Crystal, Symmetry, System, Functional, Remark, Result
monoclinic hafnium oxide, "P21/c, No. 14", Li_{i}–V_{Hf}, r²SCAN, the host may rearrange around v_Hf(-2), "binding energy Eb ((V_{Hf}-Li_{i}) (q = -1) from V_{Hf} (q = -2) + Li_{i} (q = +1), > 0 is attractive) 3.16 eV"
3C-silicon carbide, -, P_{Si}–N_{C}, r²SCAN, -, "binding energy Eb ((N_{C}-P_{Si}) (q = +2) from N_{C} (q = +1) + P_{Si} (q = +1), > 0 is attractive) -1.08 eV"
c-silicon, -, Te_{Si}–Sb_{Si}, r²SCAN, -, "binding energy Eb ((Sb_{Si}-Te_{Si}) (q = +3) from Sb_{Si} (q = +1) + Te_{Si} (q = +2), > 0 is attractive) -0.99 eV; binding energy Eb ((Sb_{Si}-Te_{Si}) (q = +2) from Sb_{Si} (q = +1) + Te_{Si} (q = +1), > 0 is attractive) -0.41 eV; binding energy Eb ((Sb_{Si}-Te_{Si}) (q = +1) from Sb_{Si} (q = +1) + Te_{Si} (q = 0), > 0 is attractive) 0.18 eV"
α-calcium fluoride, -, F_{i}–La_{Ca}, r²SCAN, -, "binding energy Eb ((La_{Ca}-F_{i}) (q = +1) from La_{Ca} (q = +1) + F_{i} (q = 0), > 0 is attractive) 0.15 eV; binding energy Eb ((La_{Ca}-F_{i}) (q = 0) from La_{Ca} (q = +1) + F_{i} (q = -1), > 0 is attractive) 0.89 eV"
rutile germanium dioxide, -, V_{O}–F_{O}, PBE0, -, "binding energy Eb ((F_{O}-V_{O}) (q = +3) from F_{O} (q = +1) + V_{O} (q = +2), > 0 is attractive) -0.48 eV; binding energy Eb ((F_{O}-V_{O}) (q = +1) from F_{O} (q = +1) + V_{O} (q = 0), > 0 is attractive) 0.49 eV"
β-gallium oxide, "C2/m, No. 12", In_{Ga}–F_{O}, HSE, -, "binding energy Eb ((F_{O}-In_{Ga}) (q = +1) from F_{O} (q = +1) + In_{Ga} (q = 0), > 0 is attractive) 0.00 eV"
HfZrO4 (HZO), "Pc, No. 7", "Ti_{Hf}–Mg_{Hf}, modeled as an ordered alloy", r²SCAN, the host may rearrange around Mg_Hf–Ti_Hf(+1); the host may rearrange around Mg_Hf(+1); a lower state of Mg_Hf(+1) may be missing, "binding energy Eb ((Mg_{Hf}-Ti_{Hf}) (q = +1) from Mg_{Hf} (q = +1) + Ti_{Hf} (q = 0), > 0 is attractive) 0.41 eV"
zinc-blende ZnSe, "F-43m, No. 216", V_{Zn}–Li_{Zn}, r²SCAN, Li_Zn–v_Zn can rearrange into a lower defect, "binding energy Eb ((Li_{Zn}-V_{Zn}) (q = -1) from Li_{Zn} (q = -1) + V_{Zn} (q = 0), > 0 is attractive) 0.09 eV; binding energy Eb ((Li_{Zn}-V_{Zn}) (q = -2) from Li_{Zn} (q = -1) + V_{Zn} (q = -1), > 0 is attractive) -0.28 eV; binding energy Eb ((Li_{Zn}-V_{Zn}) (q = -3) from Li_{Zn} (q = -1) + V_{Zn} (q = -2), > 0 is attractive) -0.84 eV"
InGaZnO4 (IGZO), "P2/m, No. 10", "V_{O}–V_{Ga}, modeled as an ordered alloy", HSE, the host may rearrange around v_Ga–v_O(+2); a lower state of v_Ga–v_O(+2) may be missing; the host may rearrange around v_Ga(0); v_Ga can rearrange into a lower defect, "binding energy Eb (EF at the VBM, > 0 is attractive) 1.34 eV"
α-Al2O3, R-3c, C on Al's site next to a vacancy of Al, PBE0, C_Al–v_Al(-4) may not be converged; v_Al can rearrange into a lower defect, "binding energy Eb ((C_{Al}-V_{Al}) (q = -4) from C_{Al} (q = -1) + V_{Al} (q = -3), > 0 is attractive) -0.53 eV"
monoclinic zirconia, -, Sc_{Zr}–Cl_{O}, PBE0, the host may rearrange around Cl_O–Sc_Zr(+4); the host may rearrange around Cl_O(+3); the host may rearrange around Sc_Zr(+1), "binding energy Eb ((Cl_{O}-Sc_{Zr}) (q = +4) from Cl_{O} (q = +3) + Sc_{Zr} (q = +1), > 0 is attractive) 1.01 eV"
α-quartz silica, "P3221, No. 154", Li_{i}–C_{O}, HSE, the host may rearrange around C_O–Li_i(+3); C_O–Li_i(+3) may not be converged, "binding energy Eb ((C_{O}-Li_{i}) (q = +3) from C_{O} (q = +2) + Li_{i} (q = +1), > 0 is attractive) -1.68 eV"